the gas-phase dissociative ionization e⁻ + Ta(tBu)Cl4 → Ta(tBu)Cl3 + Cl⁺ + 2 e⁻ / PBE0-D3(BJ)//ωB97X-D3(BJ) (remark: not checked against measurements) / thermochemical threshold energy at 0 K 16.65 eV
bare (0001) face of ruthenium, tetrakis(dimethylamido)hafnium adsorbed on a full inhibitor layer of butanal (bound by butanal → C4H7O* + ½ H2; 3.8 per nm²), surface cell area 1.57 nm², p = 10 Pa / transition-state theory on optB88-vdW//r2SCAN+rVV10 (remark: not checked against measurements; with estimated vibrations) / log10 of the equilibrium fractional coverage by the intact molecule, ignoring reactions (250 °C) -7.1
Si(001)/SiO2/HfO2 stack, Si atom (bonded to 1 O at 1.65 Å, 1 Cl at 2.08 Å and 2 Si at 2.29 to 2.31 Å; bonded to the added Cl; 0.8 Å into the Si from the Si/SiO2 interface at the channel's upper face) at a Si dangling bond (backed by two Si and one O) with added Cl (charge 0; 0.2 Å into the Si from the Si/SiO2 interface at the channel's upper face) in a stack / r2SCAN ΔSCF on HSE06 geometries (remark: atoms' shifts narrowly missed their lab check; one small model of the interface; the frozen core made Si's shifts 12% too large in test molecules) / core-level Si 2p binding-energy shift (relative to the same atom without the defect) 0.72 eV
amorphous Si2N2O with 1.7 NH2, 3.4 OH and 3.4 NH per nm², reaction O-H* + Ru(EtCp)2 → O-Ru(EtCp)* + EtCpH (Ru(EtCp)2 = bis(ethylcyclopentadienyl)ruthenium), 1.18 nm² cell / optB88-vdW//r2SCAN+rVV10 (remark: not checked against measurements; its edge-sharing tetrahedra may be unusually reactive; one patch of a glass that a learned potential made; the slab has a lower form) / reaction energy (from the separated reactants to the adsorbed products) 0.15 eV / reaction energy (from the separated reactants to the separated products) 1.82 eV / reaction energy (from the separated reactants to the separated products, with the surface annealed) 1.74 eV / desorption energy of the gaseous product 1.67 eV
Heusler Pd2ZrAl (space group Fm-3m) / HSE06 (remark: not checked against measurements; the lattice has imaginary phonons at 295 K in one or more functionals) / product ρλ of resistivity and mean free path (constant mean free path) 11.5 ×10⁻¹⁶ Ω m²
TiO2 in its rutile form, (111) epitaxial film at a biaxial misfit strain of -2%, C2/m phase / r2SCAN+rVV10 (remark: not checked against measurements) / strain energy relative to the stress-free cell 35.8 meV per formula unit / mean in-plane stress (positive if tensile) -9.7 GPa
Rh(ads) on the CsCl-type RhAl(110) surface (Al/Rh termination), ideal, unreconstructed surface / r²SCAN (remark: not checked against measurements; uses lower magnetic states in which it wasn't relaxed) / Vineyard attempt frequency (along [001]) 7.0 THz / magnitude of the saddle's imaginary frequency (along [001]) 1.9 THz
wurtzite Al0.67Sc0.33N with Mg on 8.33% of the cation sites and Ti on 8.33% of the cation sites, stress-free, one quasi-random Al24Sc16Ti4Mg4N48 cell, uniform polarization reversal through the layered hexagonal structure / r2SCAN+rVV10 / mean travel of the anions relative to the cations 0.917 Å / effective charge of an anion over its travel -3.10 e
In-Ga-Zn oxide (amorphous, 1:1:4 metal atomic ratio), Zn atom (with a share of the trapped electrons; neighbours O at 1.96, 2.09 and 2.19 Å; nearest metal Ga at 2.57 Å; 1.72 Å from the defect) at an O vacancy (charge 0; the missing O was bonded to 1 In, 1 Ga and 2 Zn; nearest metals Ga at 1.6 Å, Zn at 1.7 Å, In at 2.4 Å, Zn at 2.6 Å and Zn at 3.3 Å) / r²SCAN (remark: not checked against measurements; a learned potential made the glass; with the core hole its sign may differ) / initial-state Zn 1s binding-energy shift (relative to its element's mean in the defect-free film) 0.93 eV / initial-state Zn 1s binding-energy shift (relative to the same atom without the defect) 0.67 eV
isolated Al atom on unsupported graphene with a carbon divacancy / RPBE on r2SCAN+rVV10 geometries (remark: the same calculation in r2SCAN+rVV10 missed its lab check) / binding energy (at its deepest site, against the free atom, positive if bound) 4.13 eV / energy relative to the free atom (at the transition state for passing through) -1.33 eV / energy relative to an adatom on the pristine sheet (at its deepest site) -3.48 eV / energy relative to an adatom on the pristine sheet (at the transition state for passing through) -0.68 eV
MoOI4 on Si-terminated h-MoSi2(10-11) / detailed balance with unit sticking on RPBE//rev-vdW-DF2 (remark: the same calculation in rev-vdW-DF2 missed its lab check on binding energies) / log10 of the desorption rate constant in s⁻¹ (200 °C) 0.3 / log10 of the desorption rate constant in s⁻¹ (300 °C) 3.5 / log10 of the desorption rate constant in s⁻¹ (400 °C) 5.7
bare Si(001)-2×1, band of the Si-C stretch of CH3 bonded to Si (mixed with the wag of SiH2 bonded to C and Ge; one mode per cell) at the reacting site after the step SiH3CH3(g) → SiH2CH3* + H* (at the two atoms of one dimer (bare Si and bare Ge)), 2.4 nm² surface cell / rev-vdW-DF2 (remark: the product may have lower forms) / mean length of the stretching bonds 1.881 Å